| Formula | Case | Theory | Remark | Result |
|---|---|---|---|---|
| monoclinic ZrO2(-111) hydroxylated to 4.5 bridged OH groups/nm² | C atom (in C10H10ClHf; bonded to H, 2 C and Hf; one of 10 alike) of reacted HfCp2Cl2 (split into C10H10ClHf (on O) and Cl (on Zr)), coverage 0.75 per nm² | r²SCAN ΔSCF on r²SCAN+rVV10 geometries | its lab check passed, but had no case like this; other products may be lower | core-level C 1s binding energy (from the vacuum level of the adsorbate-free surface, calibrated to one measured line) 289.94 eV |
| bare Cu(111) surface | C atom (bonded to H and 2 C, and to Cu of the surface; one of 2 alike) of intact adsorbed tricarbonyl(1,3-cyclohexadiene)ruthenium, coverage 1.14 per nm² | r²SCAN ΔSCF on r²SCAN+rVV10 geometries | its lab check passed, but had no case like this; partly dissociated, with a bond stretched by over 18%; at best metastable, as a reacted form is lower | core-level C 1s binding energy (from the Fermi level, calibrated to one measured line) 283.74 eV |
| (0001) surface of β-Si3N4 with NH2 and NH coverages of 6.0 and 6.0 nm⁻² | C atom (in C4H10O2Sb; bonded to 2 H, O and C; one of 2 alike) of the adsorbed product of the step N-H* + Sb(OEt)3 → N-Sb(OEt)2* + EtOH, coverage 0.67 per nm² | HSE06 ΔSCF on r²SCAN+rVV10 geometries | its lab check passed, but had no case like this; the product may have lower forms; less sure, as electrons probably drifted into a level that the hole pulls down | core-level C 1s binding energy (from the vacuum level of the adsorbate-free surface, calibrated to one measured line) 290.11 eV |
| hydroxylated monoclinic HfO2(-111), with 2.3 terminal OH and 2.3 bridging OH per nm² | C atom (bonded to 3 H and Hf) of intact adsorbed HfCp2Me2, coverage 0.76 per nm² | HSE06 ΔSCF on r²SCAN+rVV10 geometries | its lab check passed, but had no case like this | core-level C 1s binding energy (from the vacuum level of the adsorbate-free surface, calibrated to one measured line) 288.32 eV |
| silicon (100) surface in the 2×1 reconstruction with one chlorine atom bonded to each dimer atom | C atom (in C13H17HfO; bonded to 3 H and C; one of 2 alike) of reacted Hf(MeCp)2Me(OMe) (split into C13H17ClHfO (with Cl from the slab, with no bond to the surface) and CH3 (on Si)), coverage 0.42 per nm² | PBEsol ΔSCF on r²SCAN+rVV10 geometries | its lab check passed, but had no case like this; other products may be lower | core-level C 1s binding energy (from the vacuum level of the adsorbate-free surface, calibrated to one measured line) 289.88 eV |
| (101) surface of α-cristobalite SiO2 with a single-silanol density of 4.9 nm⁻² | C atom (in C2H6AlO; bonded to 3 H and Al) of the adsorbed product of the step O-AlMe2* + N2O → O-AlMe(OMe)* + N2 (earlier: AlMe3 monomer binds at O-H and loses Me as CH4), coverage 0.61 per nm² | HSE06 ΔSCF on r²SCAN+rVV10 geometries | its lab check passed, but had no case like this; the product may have lower forms | core-level C 1s binding energy (from the vacuum level of the adsorbate-free surface, calibrated to one measured line) 289.14 eV |